First-principles data

At the r2SCAN level, Pt incorporated on the Pd sublattice in a sheet of Pd1 Se4 Sn1 (1/6 substitution) shows a theoretical largest energy gap near the Fermi level of 0.693 eV and a theoretical electronic gap between occupied and empty levels of 0.693 eV.
At the r2SCAN+rVV10 level, Ag1 Al4 Co2 Cu1 [C222, No. 21] shows a mean density of states in a window of roughly ±0.4 eV centred on E_F of 0.154 states/eV per atom and a mixing energy relative to CoCuAl2 and CoAgAl2 in the Cmme structure of 11.85 meV per atom.
According to HSE06, the (010) surface of V3WRu2 [Cmmm] (19.1 Å film) has a mean density of states in a window of roughly ±0.2 eV centred on E_F of 0.493 states/eV per atom.
At the MACE-MPA-0 (machine-learned potential) level, Ba4 Mg1 Si4 Sr3 [Pm, No. 6] shows a ΔH_f of -0.34 eV per atom.
At the PBEsol+DMFT level, Cr1 N5 Ti2 Zr2 [R3m, No. 160] shows a largest long-lived d-shell local moment in the paramagnetic state of 2.386 Bohr magnetons and a maximum equal-time d-shell moment of 2.741 Bohr magnetons.
At the LAK level, a (110)-oriented Cu2 O3 Si1 surface [Cmc21, No. 36] (film 14.0 angstroms in thickness) shows an IP of 5.87 eV.
According to PBEsol, Au16Al7Ge [P4/mmm] (far pair) has a mean density of states in a window of roughly ±0.4 eV centred on E_F of 0.256 states/eV per atom and an E_int of the pair (< 0 for attraction) of 0.048 eV.
At the MACE-MPA-0 (machine-learned potential) level, Bi1 Sc5 [Cmmm, No. 65] (remark: without LO-TO splitting) shows a top zone-centre optical mode of 203 1/cm.
At the HSE06 level, Al1 C2 Hf4 Te1 [P-6m2, No. 187] shows a mean density of states in a window of roughly ±0.4 eV centred on E_F of 0.204 states/eV per atom.
At the HSE06 level, Ti incorporated on the Mo sublattice in Mo2 Nb3 [I4/mmm, No. 139] (1/10 substitution) shows a mean density of states in a window of roughly ±0.4 eV centred on E_F of 0.743 states/eV per atom.
According to SCAN+rVV10, a neutral S-site vacancy (site 7 of 7) in Mo3 S7 Te1 W1 [Pm, No. 6] (24-atom supercell) has a theoretical electronic gap between occupied and empty levels of 0.050 eV.
According to TM, As1 Nb1 O1 Y1 [P4/nmm, No. 129] (remark: doubtful: it includes the strain energy of another functional's geometry) has a ΔH_f of -2.01 eV per atom.
At the HISS level, a (010)-oriented Cu2 Si1 Te3 surface [Cc, No. 9] (film 18.7 angstroms in thickness) shows a CBM depth below vacuum of 5.08 eV.
At the PBEsol level, B4 Ga1 Ge1 Mn10 [I422, No. 97] shows a mean density of states in a window of roughly ±0.4 eV centred on E_F of 0.833 states/eV per atom, a spin polarisation near the Fermi level of 24.40 %, a largest local magnetic moment (spin contribution) of 1.558 Bohr magnetons and a mixing energy relative to Mn5B2Ga and Mn5B2Ge in the I4/mcm structure of -1.535 meV per atom.
At the SevenNet-0 (machine-learned potential) level, Cu1 Ge1 Ti1 [I4/mmm, No. 139] shows an elastic tensor component C44 of 18.65 GPa, a polycrystalline Poisson's ratio ν (Hill average) of 0.379, a polycrystalline longitudinal sound velocity of 4.638 km s⁻¹, a polycrystalline transverse sound velocity of 2.050 km s⁻¹ and an elastic Debye temperature θ_D of 279.6 K.
At the PBEsol level, As1 Ca2 Li8 P3 [Pm, No. 6] shows a V/N of 16.7 Å³ per atom.
According to PBEsol, Au1 Cu1 Si2 Y1 [I-4m2, No. 119] has a ΔH_f of -0.67 eV per atom.
At the PET-OMat-S+D3(BJ) (machine-learned potential) level, a two-dimensional crystal of Ag2 I6 Te1 [P-31m, No. 162] (number of layers: 2) shows a cleavage energy of 0.23 J m-2.
At the EV93 level, Fe2 Nd2 O3 Se2 [I4/mmm, No. 139] shows a net spin moment of 1.50 Bohr magnetons per atom.
According to PBEsol, Ta incorporated on the Mo sublattice (8-fold site) in Co1 Mo3 V4 [P4/mmm, No. 123] (1/12 substitution) has a mean density of states in a window of roughly ±0.4 eV centred on E_F of 0.963 states/eV per atom, a spin polarisation near the Fermi level of 7.61 %, a net spin magnetisation per cell of 3.693 Bohr magnetons and a largest local magnetic moment (spin contribution) of 0.852 Bohr magnetons.
At the TM level, a two-dimensional crystal of F2 I2 O6 Sn1 [P21, No. 4] (number of layers: 2) (remark: doubtful) shows an IP of 7.08 eV.
At the rVV10 level, a two-dimensional crystal of In1 S1 Sb1 Te2 [Pm, No. 6] (number of layers: 1) shows a theoretical minimum direct band gap of 0.833 eV.
At the BEEF-vdW level, the neutral H interstitial in Cd4 Ge1 O8 Sn1 [C2/m, No. 12] (28-atom supercell, referenced to the pure elements) (remark: doubtful: it includes the strain energy of another functional's geometry) shows an energy of formation of 0.52 eV.
According to HSE06+D3(BJ), a two-dimensional crystal of Br1 I1 Nb1 Se2 [P-1, No. 2] (number of layers: 1) has a theoretical minimum direct band gap of 2.097 eV and a directionally averaged hole effective mass (harmonic mean) of 1.263 m_0.
According to PBEsol+DMFT, BaMn2As2O [P4/mmm] has a largest long-lived d-shell local moment in the paramagnetic state of 3.674 Bohr magnetons and a maximum equal-time d-shell moment of 3.835 Bohr magnetons.
At the PBEsol level, a (010)-oriented Be1 Cd1 Se2 surface [Pna21, No. 33] (film 11.9 angstroms in thickness) shows a theoretical VBM–CBM gap of 2.22 eV.
According to r2SCAN, a (11-20)-oriented Ba1 Li1 P1 surface [P-6m2, No. 187] (film 17.5 angstroms in thickness) has a CBM depth below vacuum of 1.83 eV.
At the PBEsol+DMFT level, Al substituting for Cu in infinite-layer SrCuO2 [P4/mmm] (12.5% Al) shows a largest long-lived d-shell local moment in the paramagnetic state of 0.566 Bohr magnetons and a maximum equal-time d-shell moment of 0.921 Bohr magnetons.
According to MACE-MPA-0 (machine-learned potential), Ag2 B1 Ga1 O4 [I-4, No. 82] has a ΔH_f of -1.43 eV per atom.
According to PBEsol, W substituting for Mo in MoAl5 [P6322] (1 in 6) has a mean density of states in a window of roughly ±0.4 eV centred on E_F of 0.198 states/eV per atom.
At the r2SCAN level, a neutral Ni vacancy (site 1 of 2) in MnNi6Zn [P-6m2] (24-atom cell, from the pure elements) shows an energy of formation of 1.58 eV.
According to PET-OMat-S (machine-learned potential), Ag2 Fe1 S3 Se1 Sn1 [Pmn21, No. 31] (remark: not the ground state) has a ΔH_f of -0.24 eV per atom.